{"compound": "O vacancy with added H near the interface of SiO2 on Si0.75Ge0.25(001) strained to Si", "system": "0.3 Å deep in Si0.75Ge0.25, measured from interface 1", "method": "DFT-HSE06", "remark": "one site in one model; shallow levels aren't counted", "stable charge with the Fermi level at the VBM of Si0.75Ge0.25 [e]": 1, "stable charge with the Fermi level at the CBM of Si0.75Ge0.25 [e]": -1}